{"formula": "W(110) surface covered by half a monolayer of oxygen on triply coordinated sites in a (2×1) pattern", "case": "reaction MoOCl4 → MoOCl3* + Cl*, cell footprint 1.13 nm², gas pressure set to 10 Pa", "xc": "transition-state theory on optB88-vdW//r²SCAN+rVV10", "remark": "r2SCAN+rVV10 missed its lab check on sticking probabilities; a structure isn't fully relaxed; with estimated vibrations", "log10(k_rev/s⁻¹) at 250 °C": 3.5, "log10 of the reactive sticking probability at 250 °C": 0.0}